GGA-PBEsol predicts that tetragonal MgGa2GeN4 [I-4, tetragonal] has an electron effective mass of 0.19 electron masses.

GGA-PBEsol predicts that tetragonal YSi2NbO8 [I-4, tetragonal] (remark: doubtful) has an electron effective mass of 4.53 electron masses.

GGA-PBEsol gives rhombohedral SnHg2ZnTe4 [R3m, rhombohedral] (remark: doubtful: the gap is so narrow that the bands may be inverted) an electron effective mass of 0.09 electron masses.

r²SCAN predicts that tetragonal Ag2UO4 [I4/mmm, tetragonal] has an electron effective mass of 0.50 electron masses.